{"compound": "zinc blende BeO with Zn on 25% of the cation sites", "system": "stress-free, one quasi-random Be36Zn12O48 cell", "method": "r²SCAN+rVV10", "mean Bader net atomic charge on beryllium [e]": 1.76, "mean Bader net atomic charge on zinc [e]": 1.27, "mean Bader net atomic charge on oxygen [e]": -1.64}